Crystal  Symmetry  Case  Functional  Result
Sr2LaCo3O7  P2  -  PBE+U  unit cell dimension a 3.990 Å; lattice parameter b 3.852 Å; unit cell dimension c 11.52 Å; β angle of the conventional unit cell 90.40 °
AlB₃As₄  No. 44  at p = 3 GPa  r²SCAN+D3(BJ)  longest As–neighbour distance in the first coordination sphere 2.126 Å; relative volume change -2.845 %